TM run on NaYO2 [P63/mmc], +2% uniaxial strain along [11-20], other dimensions held finished: elastic strain energy = 3.082 meV atom⁻¹, uniaxial stress (+ tensile, − compressive) = 4.072 GPa
GFN1-xTB (tight binding) run on InGa2P3 [I-4m2], -3% biaxial strain in the (001) plane finished: elastic strain energy = 14.00 meV atom⁻¹, direction-averaged in-plane stress σ_ip (positive for tension) = -3.293 GPa
rVV10 run on SrPb₂O₂I₂ [C2/m], +2% isotropic strain within the (001) plane finished: elastic strain energy = 4.305 meV atom⁻¹, direction-averaged in-plane stress σ_ip (positive for tension) = 1.185 GPa
GGA-PBEsol run on calcium fluoroberyllate (CaBeF₄) [I4₁/a], +1.8% shear, axes [110] and [001] finished: elastic strain energy = 0.477 meV atom⁻¹, shear component of the stress tensor = 0.788 GPa
GGA-PBEsol run on Sc2GaN3 [P-3m1], -0.5% biaxial strain in the (0001) plane finished: elastic strain energy = 0.957 meV atom⁻¹, direction-averaged in-plane stress σ_ip (positive for tension) = -2.590 GPa
vdW-DF run on rhombohedral potassium niobium oxide, under biaxial strain of +1% in the (101̄0) plane, other dimensions fixed finished: elastic strain energy = 1.919 meV atom⁻¹, direction-averaged in-plane stress σ_ip (positive for tension) = 2.106 GPa
r2SCAN meta-GGA run on zinc-blende magnesium telluride, under biaxial strain of +1.6% in the (001) plane, other dimensions fixed finished: elastic strain energy = 4.218 meV atom⁻¹, direction-averaged in-plane stress σ_ip (positive for tension) = 1.220 GPa
r2SCAN+rVV10 run on RbScGeCl₆ [P312], -1.5% isotropic strain within the (101̄0) plane finished: elastic strain energy = 0.632 meV atom⁻¹, direction-averaged in-plane stress σ_ip (positive for tension) = -0.227 GPa
r2SCAN+rVV10 run on Sb₂S₂Se [R3̄m], -2.25% isotropic strain within the (0001) plane (remark: doubtful) finished: elastic strain energy = 9.228 meV atom⁻¹
r2SCAN+D3(BJ)-ATM run on zinc-blende ZnSe [F-43m], -3% uniaxial strain along [001] finished: elastic strain energy = 3.107 meV atom⁻¹, uniaxial stress (+ tensile, − compressive) = -1.417 GPa
CHGNet 0.3.0 (machine-learned potential) run on HfSi5C6 [R3], -3% biaxial strain in the (0001) plane finished: elastic strain energy = 19.83 meV atom⁻¹, direction-averaged in-plane stress σ_ip (positive for tension) = -8.877 GPa
revTPSS run on B3P2Sb [P3m1], -1.5% biaxial strain in the (0001) plane finished: elastic strain energy = 6.917 meV atom⁻¹, direction-averaged in-plane stress σ_ip (positive for tension) = -5.358 GPa
DFT-LDA run on Ga2AsSb [Cm], +3% uniaxial strain along [100], other dimensions held finished: elastic strain energy = 8.351 meV atom⁻¹, uniaxial stress (+ tensile, − compressive) = 3.529 GPa
GGA-PBEsol run on magnesium calcium fluoride (MgCa₂F₆) [P3̄1m], uniaxially strained by -1.5% along [0001] finished: elastic strain energy = 0.475 meV atom⁻¹, uniaxial stress (+ tensile, − compressive) = -0.752 GPa
rigid-ion Morse (force field) run on wurtzite ZnO [P63mc], -1% uniaxial strain along [1-100] finished: elastic strain energy = 0.380 meV atom⁻¹, uniaxial stress (+ tensile, − compressive) = -1.031 GPa
TM run on Rb2AuCl [Cmcm], -1.2% uniaxial strain along [010] finished: elastic strain energy = 0.490 meV atom⁻¹, uniaxial stress (+ tensile, − compressive) = -0.342 GPa
r2SCAN meta-GGA run on Ca₃S₂Se [P3̄m1], -1.2% isotropic strain within the (101̄0) plane finished: elastic strain energy = 2.817 meV atom⁻¹, direction-averaged in-plane stress σ_ip (positive for tension) = -1.497 GPa
optPBE-vdW run on yttrium scandium indium nitride (YSc₂InN₄) [Pmm2], +1% isotropic strain within the (010) plane finished: elastic strain energy = 2.541 meV atom⁻¹, direction-averaged in-plane stress σ_ip (positive for tension) = 3.187 GPa
GFN1-xTB (tight binding) run on wurtzite AlAs [P63mc], +2.4% uniaxial strain along [0001] finished: elastic strain energy = 4.437 meV atom⁻¹, uniaxial stress (+ tensile, − compressive) = 2.741 GPa
rigid-ion Morse (force field) run on anticotunnite lithia, +1.2% isotropic strain within the (001) plane finished: elastic strain energy = 0.956 meV atom⁻¹, direction-averaged in-plane stress σ_ip (positive for tension) = 1.577 GPa
r2SCAN meta-GGA run on Al₅BN₆ [P31m], uniaxially strained by +3% along [0001] finished: elastic strain energy = 10.01 meV atom⁻¹, uniaxial stress (+ tensile, − compressive) = 11.58 GPa
DFT-LDA run on Sn2Pb3Se2Te3 [R3m], -2.4% uniaxial strain along [1-100], other dimensions held finished: elastic strain energy = 5.275 meV atom⁻¹, uniaxial stress (+ tensile, − compressive) = -2.452 GPa
SOGGA11 run on Al₂BP₃ [Imm2], +0.75% isotropic strain within the (001) plane finished: elastic strain energy = 0.963 meV atom⁻¹, direction-averaged in-plane stress σ_ip (positive for tension) = 1.234 GPa
EAM (force field) run on intermetallic PtAu₅ [Cmmm], under biaxial strain of -3.6% in the (100) plane, other dimensions fixed finished: elastic strain energy = 46.59 meV atom⁻¹, direction-averaged in-plane stress σ_ip (positive for tension) = -13.00 GPa